Q: What does PBEsol give for the (101) face of β-BaZn2As2 (space group I4/mmm, No. 139) (thickness t = 7.8 Å)?
A: The electron affinity is 3.88 eV.

Q: What does PBE+D3(BJ) give for an ultrathin sheet of Ga2TeSe (space group P3m1, No. 156) (number of layers: 3) (remark: doubtful)?
A: The electron affinity is 3.88 eV.

Task: estimate the HSE03 result for an ultrathin sheet of zirconium trisulfide.
Answer: electron affinity 4.65 eV

Q: What does PBE give for the (110) face of zinc-blende titanium carbide (space group F-43m, No. 216) (thickness t = 10.0 Å)?
A: The electron affinity is 3.34 eV.